Computed values

r2SCAN+rVV10 predicts that Mn₃Na₂O₇ (space group #2) has a net spin moment of 0.00 Bohr magnetons per atom.